Relaxed structures from a DFT study of H2 adsorbed on Ru(10-15) precovered with 14.8 H per nm²

They can include metastable forms and reference structures, such as a clean host or a free molecule. Learned potentials proposed many of the starting structures, and made any amorphous part.

A slab (H22Ru80), relaxed in rev-vdW-DF2 with the first 40 atoms held:
102
Lattice="12.5651 0 0 -1.1695 10.7792 0 0 0 22.5" pbc="T T F"
Ru 6.883 0.747 6
Ru 6.591 3.442 6
Ru 6.299 6.136 6
Ru 6.006 8.831 6
Ru 0.308 0.034 6.134
Ru 0.016 2.728 6.134
Ru -0.276 5.423 6.134
Ru -0.569 8.118 6.134
Ru 4.544 1.856 6.804
Ru 4.252 4.551 6.804
Ru 3.96 7.246 6.804
Ru 3.667 9.941 6.804
Ru 10.535 1.143 6.937
Ru 10.242 3.838 6.937
Ru 9.95 6.533 6.937
Ru 9.657 9.227 6.937
Ru 2.498 0.271 7.607
Ru 2.205 2.966 7.607
Ru 1.913 5.661 7.607
Ru 1.621 8.355 7.607
Ru 8.196 2.252 7.741
Ru 7.903 4.947 7.741
Ru 7.611 7.642 7.741
Ru 7.318 10.337 7.741
Ru 0.159 1.381 8.411
Ru -0.134 4.075 8.411
Ru -0.426 6.77 8.411
Ru -0.718 9.465 8.411
Ru 6.149 0.667 8.544
Ru 5.857 3.362 8.544
Ru 5.564 6.057 8.544
Ru 5.272 8.752 8.544
Ru 10.385 2.49 9.214
Ru 10.092 5.185 9.214
Ru 9.8 7.88 9.214
Ru 9.508 10.574 9.214
Ru 3.81 1.777 9.348
Ru 3.518 4.471 9.348
Ru 3.225 7.166 9.348
Ru 2.933 9.861 9.348
Ru 8.336 0.904 10.002
Ru 8.043 3.602 10.006
Ru 7.752 6.291 10.006
Ru 7.459 8.989 10.002
Ru 1.757 0.192 10.127
Ru 1.467 2.886 10.129
Ru 1.175 5.58 10.129
Ru 0.879 8.273 10.128
Ru 5.992 2.019 10.773
Ru 5.699 4.709 10.767
Ru 5.409 7.399 10.773
Ru 5.117 10.099 10.773
Ru 11.963 1.298 10.948
Ru 11.671 3.993 10.946
Ru 11.378 6.687 10.947
Ru 11.086 9.382 10.944
Ru 3.913 0.452 11.607
Ru 3.618 3.11 11.616
Ru 3.325 5.822 11.616
Ru 3.04 8.482 11.607
Ru 9.586 2.406 11.706
Ru 9.288 5.096 11.715
Ru 9.002 7.789 11.706
Ru 8.715 10.489 11.707
Ru 1.579 1.543 12.366
Ru 1.295 4.233 12.361
Ru 0.994 6.914 12.366
Ru 0.708 9.621 12.381
Ru 7.56 0.821 12.502
Ru 7.252 3.508 12.479
Ru 6.958 6.215 12.479
Ru 6.682 8.905 12.502
H 2.554 9.819 13.048
Ru 11.882 2.652 13.189
Ru 11.583 5.345 13.19
Ru 11.292 8.039 13.186
Ru 10.999 10.738 13.187
Ru 5.256 1.926 13.262
Ru 4.951 4.627 13.349
Ru 4.669 7.33 13.262
Ru 4.379 10.018 13.309
H 10.142 2.464 13.417
H 9.833 5.152 13.425
H 9.552 7.852 13.419
H 9.258 10.548 13.42
H 1.35 0.145 13.672
H 1.069 2.842 13.671
H 0.77 5.538 13.671
H 0.472 8.232 13.671
H 7.1 2.177 13.778
H 6.523 7.478 13.779
H 6.164 10.211 13.802
H 4.265 3.19 14.125
H 3.973 5.883 14.126
H 11.702 1.272 14.327
H 11.416 3.962 14.33
H 11.113 6.659 14.326
H 10.826 9.353 14.324
H 5.087 0.546 14.427
H 4.209 8.641 14.428
H 6.253 4.763 14.523
H 5.495 4.688 15.004

A slab (H22Ru80), relaxed in rev-vdW-DF2 with the first 40 atoms held:
102
Lattice="12.5651 0 0 -1.1695 10.7792 0 0 0 22.5" pbc="T T F"
Ru 6.883 0.747 6
Ru 6.591 3.442 6
Ru 6.299 6.136 6
Ru 6.006 8.831 6
Ru 0.308 0.034 6.134
Ru 0.016 2.728 6.134
Ru -0.276 5.423 6.134
Ru -0.569 8.118 6.134
Ru 4.544 1.856 6.804
Ru 4.252 4.551 6.804
Ru 3.96 7.246 6.804
Ru 3.667 9.941 6.804
Ru 10.535 1.143 6.937
Ru 10.242 3.838 6.937
Ru 9.95 6.533 6.937
Ru 9.657 9.227 6.937
Ru 2.498 0.271 7.607
Ru 2.205 2.966 7.607
Ru 1.913 5.661 7.607
Ru 1.621 8.355 7.607
Ru 8.196 2.252 7.741
Ru 7.903 4.947 7.741
Ru 7.611 7.642 7.741
Ru 7.318 10.337 7.741
Ru 0.159 1.381 8.411
Ru -0.134 4.075 8.411
Ru -0.426 6.77 8.411
Ru -0.718 9.465 8.411
Ru 6.149 0.667 8.544
Ru 5.857 3.362 8.544
Ru 5.564 6.057 8.544
Ru 5.272 8.752 8.544
Ru 10.385 2.49 9.214
Ru 10.092 5.185 9.214
Ru 9.8 7.88 9.214
Ru 9.508 10.574 9.214
Ru 3.81 1.777 9.348
Ru 3.518 4.471 9.348
Ru 3.225 7.166 9.348
Ru 2.933 9.861 9.348
Ru 8.338 0.904 10.001
Ru 8.045 3.602 10.002
Ru 7.754 6.292 10.003
Ru 7.461 8.99 10.001
Ru 1.758 0.192 10.128
Ru 1.464 2.886 10.124
Ru 1.173 5.58 10.124
Ru 0.88 8.274 10.129
Ru 5.99 2.017 10.785
Ru 5.705 4.71 10.78
Ru 5.407 7.401 10.785
Ru 5.119 10.099 10.774
Ru 11.965 1.297 10.948
Ru 11.674 3.993 10.948
Ru 11.38 6.688 10.947
Ru 11.087 9.382 10.945
Ru 3.914 0.452 11.61
Ru 3.61 3.098 11.621
Ru 3.315 5.834 11.621
Ru 3.042 8.483 11.609
Ru 9.589 2.404 11.703
Ru 9.289 5.097 11.712
Ru 9.005 7.792 11.704
Ru 8.716 10.488 11.706
Ru 1.566 1.536 12.366
Ru 1.272 4.23 12.359
Ru 0.979 6.917 12.367
Ru 0.708 9.62 12.383
Ru 7.573 0.82 12.498
Ru 7.263 3.517 12.472
Ru 6.97 6.208 12.472
Ru 6.695 8.909 12.498
H 2.557 9.821 13.051
Ru 11.873 2.65 13.189
Ru 11.572 5.346 13.19
Ru 11.285 8.041 13.188
Ru 10.992 10.735 13.19
Ru 5.294 1.936 13.275
Ru 5 4.632 13.311
Ru 4.708 7.33 13.275
Ru 4.386 10.018 13.308
H 10.13 2.461 13.416
H 9.82 5.153 13.425
H 9.545 7.853 13.42
H 9.252 10.546 13.423
H 3.878 3.149 13.512
H 3.587 5.84 13.514
H 1.346 0.145 13.671
H 1.054 2.841 13.673
H 0.756 5.536 13.673
H 0.469 8.231 13.671
H 7.109 2.161 13.782
H 6.529 7.496 13.783
H 6.163 10.211 13.803
H 11.694 1.27 14.329
H 11.404 3.961 14.329
H 11.102 6.659 14.328
H 10.824 9.354 14.331
H 5.111 0.538 14.429
H 4.229 8.656 14.431
H 5.644 4.254 14.905
H 5.554 5.139 14.904

A slab (H22Ru80), relaxed in rev-vdW-DF2 with the first 40 atoms held:
102
Lattice="12.5651 0 0 -1.1695 10.7792 0 0 0 22.5" pbc="T T F"
Ru 6.883 0.747 6
Ru 6.591 3.442 6
Ru 6.299 6.136 6
Ru 6.006 8.831 6
Ru 0.308 0.034 6.134
Ru 0.016 2.728 6.134
Ru -0.276 5.423 6.134
Ru -0.569 8.118 6.134
Ru 4.544 1.856 6.804
Ru 4.252 4.551 6.804
Ru 3.96 7.246 6.804
Ru 3.667 9.941 6.804
Ru 10.535 1.143 6.937
Ru 10.242 3.838 6.937
Ru 9.95 6.533 6.937
Ru 9.657 9.227 6.937
Ru 2.498 0.271 7.607
Ru 2.205 2.966 7.607
Ru 1.913 5.661 7.607
Ru 1.621 8.355 7.607
Ru 8.196 2.252 7.741
Ru 7.903 4.947 7.741
Ru 7.611 7.642 7.741
Ru 7.318 10.337 7.741
Ru 0.159 1.381 8.411
Ru -0.134 4.075 8.411
Ru -0.426 6.77 8.411
Ru -0.718 9.465 8.411
Ru 6.149 0.667 8.544
Ru 5.857 3.362 8.544
Ru 5.564 6.057 8.544
Ru 5.272 8.752 8.544
Ru 10.385 2.49 9.214
Ru 10.092 5.185 9.214
Ru 9.8 7.88 9.214
Ru 9.508 10.574 9.214
Ru 3.81 1.777 9.348
Ru 3.518 4.471 9.348
Ru 3.225 7.166 9.348
Ru 2.933 9.861 9.348
Ru 8.338 0.903 10.001
Ru 8.042 3.601 10.005
Ru 7.752 6.295 10.012
Ru 7.462 8.988 10.003
Ru 1.755 0.189 10.126
Ru 1.467 2.886 10.131
Ru 1.174 5.581 10.129
Ru 0.879 8.274 10.127
Ru 5.99 2.019 10.771
Ru 5.706 4.717 10.769
Ru 5.4 7.398 10.761
Ru 5.121 10.099 10.771
Ru 11.964 1.297 10.945
Ru 11.671 3.994 10.944
Ru 11.377 6.687 10.944
Ru 11.087 9.382 10.941
Ru 3.911 0.458 11.609
Ru 3.639 3.096 11.611
Ru 3.343 5.843 11.61
Ru 3.048 8.475 11.614
Ru 9.584 2.404 11.708
Ru 9.292 5.098 11.711
Ru 8.992 7.79 11.718
Ru 8.71 10.487 11.709
Ru 1.576 1.532 12.37
Ru 1.292 4.233 12.387
Ru 0.99 6.924 12.368
Ru 0.704 9.621 12.384
Ru 7.564 0.839 12.497
Ru 7.268 3.493 12.497
Ru 6.947 6.255 12.479
Ru 6.667 8.873 12.477
H 2.569 9.806 13.036
H 3.136 4.45 13.054
Ru 11.874 2.648 13.185
Ru 11.58 5.35 13.187
Ru 11.285 8.037 13.185
Ru 10.996 10.739 13.185
Ru 5.27 1.883 13.274
Ru 4.689 7.373 13.265
Ru 4.398 10.01 13.317
H 10.136 2.465 13.421
Ru 4.952 4.635 13.43
H 9.835 5.157 13.423
H 9.542 7.847 13.43
H 9.254 10.548 13.42
H 1.349 0.144 13.677
H 1.06 2.838 13.672
H 0.762 5.542 13.676
H 0.47 8.232 13.67
H 7.112 2.16 13.786
H 6.728 4.834 13.76
H 6.185 10.202 13.779
H 11.693 1.268 14.327
H 11.412 3.964 14.322
H 11.105 6.658 14.327
H 10.819 9.354 14.32
H 4.729 3.193 14.393
H 4.524 6 14.428
H 5.133 0.513 14.466
H 4.351 8.674 14.489
H 5.161 4.625 15.03

A slab (H22Ru80), relaxed in rev-vdW-DF2 with the first 40 atoms held:
102
Lattice="12.5651 0 0 -1.1695 10.7792 0 0 0 22.5" pbc="T T F"
Ru 6.883 0.747 6
Ru 6.591 3.442 6
Ru 6.299 6.136 6
Ru 6.006 8.831 6
Ru 0.308 0.034 6.134
Ru 0.016 2.728 6.134
Ru -0.276 5.423 6.134
Ru -0.569 8.118 6.134
Ru 4.544 1.856 6.804
Ru 4.252 4.551 6.804
Ru 3.96 7.246 6.804
Ru 3.667 9.941 6.804
Ru 10.535 1.143 6.937
Ru 10.242 3.838 6.937
Ru 9.95 6.533 6.937
Ru 9.657 9.227 6.937
Ru 2.498 0.271 7.607
Ru 2.205 2.966 7.607
Ru 1.913 5.661 7.607
Ru 1.621 8.355 7.607
Ru 8.196 2.252 7.741
Ru 7.903 4.947 7.741
Ru 7.611 7.642 7.741
Ru 7.318 10.337 7.741
Ru 0.159 1.381 8.411
Ru -0.134 4.075 8.411
Ru -0.426 6.77 8.411
Ru -0.718 9.465 8.411
Ru 6.149 0.667 8.544
Ru 5.857 3.362 8.544
Ru 5.564 6.057 8.544
Ru 5.272 8.752 8.544
Ru 10.385 2.49 9.214
Ru 10.092 5.185 9.214
Ru 9.8 7.88 9.214
Ru 9.508 10.574 9.214
Ru 3.81 1.777 9.348
Ru 3.518 4.471 9.348
Ru 3.225 7.166 9.348
Ru 2.933 9.861 9.348
Ru 8.332 0.904 9.999
Ru 8.045 3.6 10.004
Ru 7.753 6.293 10.004
Ru 7.455 8.988 9.998
Ru 1.752 0.191 10.125
Ru 1.465 2.882 10.128
Ru 1.17 5.58 10.127
Ru 0.88 8.275 10.128
Ru 5.991 2.014 10.77
Ru 5.699 4.709 10.773
Ru 5.407 7.404 10.77
Ru 5.112 10.099 10.77
Ru 11.971 1.298 10.927
Ru 11.092 9.384 10.928
Ru 11.676 3.984 10.96
Ru 11.383 6.697 10.964
Ru 3.914 0.458 11.611
Ru 3.625 3.083 11.611
Ru 3.333 5.849 11.607
Ru 3.041 8.478 11.609
Ru 9.587 2.396 11.715
Ru 9.297 5.098 11.713
Ru 9.002 7.799 11.714
Ru 8.709 10.487 11.706
Ru 1.565 1.537 12.37
Ru 1.292 4.238 12.384
Ru 0.997 6.916 12.37
Ru 0.697 9.614 12.385
Ru 7.553 0.824 12.498
Ru 7.261 3.509 12.497
Ru 6.969 6.215 12.498
Ru 6.675 8.902 12.496
H 3.143 4.428 13.046
H 2.552 9.831 13.043
Ru 11.868 2.671 13.149
Ru 11.574 5.347 13.192
Ru 11.288 8.017 13.153
Ru 10.954 10.734 13.198
Ru 5.269 1.935 13.289
Ru 4.963 4.627 13.309
Ru 4.683 7.324 13.289
Ru 4.377 10.017 13.309
H 10.138 2.383 13.428
H 9.831 5.155 13.427
H 9.536 7.929 13.426
H 9.215 10.546 13.421
H 1.321 0.143 13.636
H 1.06 2.831 13.665
H 0.767 5.535 13.674
H 0.474 8.24 13.665
H 7.135 2.136 13.771
H 6.745 4.823 13.797
H 6.542 7.525 13.771
H 6.159 10.211 13.797
H 11.402 3.962 14.324
H 11.106 6.655 14.329
H 5.105 0.552 14.439
H 4.81 3.249 14.438
H 4.516 5.942 14.437
H 4.219 8.637 14.437
H 11.969 0.388 14.896
H 10.913 10.278 14.898

A slab (H22Ru80), relaxed in rev-vdW-DF2 with the first 40 atoms held:
102
Lattice="12.5651 0 0 -1.1695 10.7792 0 0 0 22.5" pbc="T T F"
Ru 6.883 0.747 6
Ru 6.591 3.442 6
Ru 6.299 6.136 6
Ru 6.006 8.831 6
Ru 0.308 0.034 6.134
Ru 0.016 2.728 6.134
Ru -0.276 5.423 6.134
Ru -0.569 8.118 6.134
Ru 4.544 1.856 6.804
Ru 4.252 4.551 6.804
Ru 3.96 7.246 6.804
Ru 3.667 9.941 6.804
Ru 10.535 1.143 6.937
Ru 10.242 3.838 6.937
Ru 9.95 6.533 6.937
Ru 9.657 9.227 6.937
Ru 2.498 0.271 7.607
Ru 2.205 2.966 7.607
Ru 1.913 5.661 7.607
Ru 1.621 8.355 7.607
Ru 8.196 2.252 7.741
Ru 7.903 4.947 7.741
Ru 7.611 7.642 7.741
Ru 7.318 10.337 7.741
Ru 0.159 1.381 8.411
Ru -0.134 4.075 8.411
Ru -0.426 6.77 8.411
Ru -0.718 9.465 8.411
Ru 6.149 0.667 8.544
Ru 5.857 3.362 8.544
Ru 5.564 6.057 8.544
Ru 5.272 8.752 8.544
Ru 10.385 2.49 9.214
Ru 10.092 5.185 9.214
Ru 9.8 7.88 9.214
Ru 9.508 10.574 9.214
Ru 3.81 1.777 9.348
Ru 3.518 4.471 9.348
Ru 3.225 7.166 9.348
Ru 2.933 9.861 9.348
Ru 8.337 0.903 10
Ru 8.041 3.6 10.007
Ru 7.75 6.293 10.007
Ru 7.46 8.99 10
Ru 1.758 0.191 10.126
Ru 1.466 2.885 10.131
Ru 1.174 5.581 10.13
Ru 0.881 8.275 10.126
Ru 5.99 2.019 10.767
Ru 5.703 4.709 10.769
Ru 5.407 7.399 10.767
Ru 5.117 10.099 10.761
Ru 11.965 1.297 10.947
Ru 11.671 3.992 10.945
Ru 11.378 6.688 10.948
Ru 11.088 9.383 10.946
Ru 3.911 0.429 11.612
Ru 3.632 3.102 11.605
Ru 3.336 5.833 11.605
Ru 3.034 8.503 11.612
Ru 9.582 2.403 11.71
Ru 9.293 5.098 11.712
Ru 8.999 7.792 11.709
Ru 8.712 10.487 11.708
Ru 1.587 1.525 12.368
Ru 1.293 4.231 12.387
Ru 1 6.934 12.368
Ru 0.719 9.621 12.363
Ru 7.541 0.818 12.501
Ru 7.263 3.493 12.499
Ru 6.966 6.231 12.498
Ru 6.664 8.905 12.501
H 3.114 4.427 13.066
Ru 11.879 2.647 13.185
Ru 11.582 5.35 13.186
Ru 11.299 8.043 13.187
Ru 11.007 10.736 13.188
Ru 5.247 1.877 13.267
Ru 4.651 7.375 13.267
Ru 4.354 10.015 13.281
H 10.14 2.46 13.42
Ru 4.927 4.625 13.418
H 9.839 5.159 13.424
H 9.558 7.857 13.418
H 9.267 10.545 13.418
H 1.365 0.145 13.671
H 1.059 2.837 13.672
H 0.764 5.541 13.673
H 0.487 8.236 13.67
H 7.098 2.155 13.778
H 6.712 4.817 13.752
H 6.515 7.501 13.777
H 6.228 10.219 13.769
H 11.702 1.266 14.326
H 11.41 3.962 14.32
H 11.114 6.663 14.325
H 10.835 9.355 14.328
H 4.98 0.5 14.414
H 4.7 3.19 14.386
H 4.393 5.976 14.385
H 4.093 8.664 14.412
H 5.186 4.653 15.007

A slab (H22Ru80), relaxed in rev-vdW-DF2 with the first 40 atoms held:
102
Lattice="12.5651 0 0 -1.1695 10.7792 0 0 0 22.5" pbc="T T F"
Ru 6.883 0.747 6
Ru 6.591 3.442 6
Ru 6.299 6.136 6
Ru 6.006 8.831 6
Ru 0.308 0.034 6.134
Ru 0.016 2.728 6.134
Ru -0.276 5.423 6.134
Ru -0.569 8.118 6.134
Ru 4.544 1.856 6.804
Ru 4.252 4.551 6.804
Ru 3.96 7.246 6.804
Ru 3.667 9.941 6.804
Ru 10.535 1.143 6.937
Ru 10.242 3.838 6.937
Ru 9.95 6.533 6.937
Ru 9.657 9.227 6.937
Ru 2.498 0.271 7.607
Ru 2.205 2.966 7.607
Ru 1.913 5.661 7.607
Ru 1.621 8.355 7.607
Ru 8.196 2.252 7.741
Ru 7.903 4.947 7.741
Ru 7.611 7.642 7.741
Ru 7.318 10.337 7.741
Ru 0.159 1.381 8.411
Ru -0.134 4.075 8.411
Ru -0.426 6.77 8.411
Ru -0.718 9.465 8.411
Ru 6.149 0.667 8.544
Ru 5.857 3.362 8.544
Ru 5.564 6.057 8.544
Ru 5.272 8.752 8.544
Ru 10.385 2.49 9.214
Ru 10.092 5.185 9.214
Ru 9.8 7.88 9.214
Ru 9.508 10.574 9.214
Ru 3.81 1.777 9.348
Ru 3.518 4.471 9.348
Ru 3.225 7.166 9.348
Ru 2.933 9.861 9.348
Ru 8.338 0.902 10.004
Ru 8.049 3.601 9.994
Ru 7.751 6.295 10.006
Ru 7.461 8.99 10.003
Ru 1.758 0.189 10.126
Ru 1.463 2.884 10.126
Ru 1.171 5.581 10.131
Ru 0.872 8.275 10.127
Ru 5.993 2.015 10.786
Ru 5.699 4.71 10.793
Ru 5.404 7.404 10.779
Ru 5.112 10.1 10.772
Ru 11.96 1.31 10.943
Ru 11.668 3.996 10.921
Ru 11.083 9.375 10.926
Ru 11.386 6.677 10.955
Ru 3.932 0.426 11.641
Ru 3.62 3.112 11.614
Ru 3.339 5.814 11.598
Ru 3.035 8.521 11.601
Ru 9.586 2.405 11.722
Ru 9.295 5.098 11.721
Ru 9.001 7.795 11.712
Ru 8.714 10.486 11.721
Ru 1.546 1.504 12.379
Ru 1.265 4.217 12.391
Ru 0.993 6.936 12.392
Ru 0.67 9.638 12.375
Ru 7.551 0.825 12.502
Ru 7.267 3.509 12.493
Ru 6.975 6.214 12.5
Ru 6.688 8.921 12.499
H 2.829 0.313 13.116
Ru 11.861 2.622 13.135
H 3.163 4.303 13.076
Ru 11.562 5.352 13.143
H 2.845 7.173 13.075
Ru 10.988 10.726 13.147
Ru 11.283 8.069 13.184
Ru 5.288 1.968 13.26
Ru 4.995 4.599 13.284
Ru 4.673 7.358 13.317
Ru 4.408 9.994 13.293
H 10.107 2.535 13.437
H 9.827 5.072 13.433
H 9.537 7.886 13.425
H 9.21 10.542 13.426
H 1.033 2.841 13.677
H 0.749 5.518 13.669
H 0.458 8.245 13.687
H 7.112 2.162 13.799
H 6.769 4.821 13.8
H 6.46 7.523 13.793
H 6.239 10.209 13.788
H 11.753 1.264 14.31
H 11.095 6.671 14.29
H 5.125 0.544 14.378
H 4.544 5.956 14.403
H 10.904 9.371 14.356
H 4.247 8.642 14.493
H 3.191 2.856 15.656
H 3.005 2.583 16.333

A slab (H22Ru80), relaxed in rev-vdW-DF2 with the first 40 atoms held:
102
Lattice="12.5651 0 0 -1.1695 10.7792 0 0 0 22.5" pbc="T T F"
Ru 6.883 0.747 6
Ru 6.591 3.442 6
Ru 6.299 6.136 6
Ru 6.006 8.831 6
Ru 0.308 0.034 6.134
Ru 0.016 2.728 6.134
Ru -0.276 5.423 6.134
Ru -0.569 8.118 6.134
Ru 4.544 1.856 6.804
Ru 4.252 4.551 6.804
Ru 3.96 7.246 6.804
Ru 3.667 9.941 6.804
Ru 10.535 1.143 6.937
Ru 10.242 3.838 6.937
Ru 9.95 6.533 6.937
Ru 9.657 9.227 6.937
Ru 2.498 0.271 7.607
Ru 2.205 2.966 7.607
Ru 1.913 5.661 7.607
Ru 1.621 8.355 7.607
Ru 8.196 2.252 7.741
Ru 7.903 4.947 7.741
Ru 7.611 7.642 7.741
Ru 7.318 10.337 7.741
Ru 0.159 1.381 8.411
Ru -0.134 4.075 8.411
Ru -0.426 6.77 8.411
Ru -0.718 9.465 8.411
Ru 6.149 0.667 8.544
Ru 5.857 3.362 8.544
Ru 5.564 6.057 8.544
Ru 5.272 8.752 8.544
Ru 10.385 2.49 9.214
Ru 10.092 5.185 9.214
Ru 9.8 7.88 9.214
Ru 9.508 10.574 9.214
Ru 3.81 1.777 9.348
Ru 3.518 4.471 9.348
Ru 3.225 7.166 9.348
Ru 2.933 9.861 9.348
Ru 8.334 0.904 10.002
Ru 8.039 3.601 10.001
Ru 7.754 6.295 10.021
Ru 7.455 8.986 10.001
Ru 1.758 0.191 10.125
Ru 1.464 2.884 10.124
Ru 1.174 5.58 10.125
Ru 0.878 8.275 10.124
Ru 5.988 2.019 10.765
Ru 5.706 4.715 10.781
Ru 5.415 7.399 10.781
Ru 5.112 10.093 10.765
Ru 11.965 1.299 10.95
Ru 11.673 3.993 10.951
Ru 11.38 6.687 10.953
Ru 11.088 9.382 10.951
Ru 3.915 0.425 11.605
Ru 3.618 3.114 11.6
Ru 3.325 5.813 11.601
Ru 3.032 8.513 11.6
Ru 9.585 2.404 11.71
Ru 9.303 5.089 11.705
Ru 9.008 7.802 11.705
Ru 8.707 10.486 11.71
Ru 1.597 1.535 12.363
Ru 1.313 4.23 12.362
Ru 1.022 6.929 12.361
Ru 0.72 9.623 12.363
Ru 7.526 0.818 12.504
Ru 7.243 3.485 12.505
Ru 6.652 8.929 12.505
Ru 6.997 6.214 12.572
Ru 11.897 2.654 13.189
Ru 11.613 5.346 13.192
Ru 11.317 8.046 13.191
Ru 11.016 10.738 13.188
Ru 5.216 1.919 13.279
Ru 4.888 4.625 13.283
Ru 4.597 7.31 13.284
Ru 4.336 10.023 13.278
H 10.151 2.462 13.413
H 9.879 5.1 13.402
H 9.57 7.907 13.401
H 9.271 10.552 13.414
H 1.373 0.151 13.667
H 1.081 2.842 13.668
H 0.796 5.542 13.667
H 0.5 8.233 13.67
H 7.104 2.131 13.774
H 6.647 4.665 13.762
H 6.323 7.651 13.768
H 6.224 10.222 13.773
H 11.717 1.272 14.325
H 11.442 3.967 14.334
H 8.316 6.257 14.287
H 11.135 6.66 14.326
H 10.849 9.357 14.331
H 4.95 0.537 14.397
H 4.608 3.225 14.362
H 4.499 5.941 14.443
H 4.024 8.618 14.363
H 7.641 6.35 14.664
